DFT results

When HfZrSi2O8 (Amm2, #38) is calculated with PET-OMat-S+D3(BJ) (machine-learned potential), the average volume per atom is 11.1 A^3/atom.
We ran PET-OMat-S (machine-learned potential) on CuBeP (P4/nmm, #129) and found that its average volume per atom is 12.0 A^3/atom.